Sr2Co4GaSi3 (P4mm) | r²SCAN | volume-normalized absorption cross section of a small nanosphere in water (400–700 nm): 17 μm²/μm³ | volume-normalized absorption cross section of a small nanosphere in water (700–1350 nm): 8.2 μm²/μm³
Y2ZrS5 (Pnma) | r2SCAN shifted to the HSE06 gap | calculated excess of the optical onset over the energy gap: 0.49 eV | direct absorption onset at α = 10 μm⁻¹: 3.04 eV | α at 589 nm (direct transitions only): 0.070 per μm | photovoltaic efficiency limit of a 0.5 μm film from direct optical transitions: 10.6 %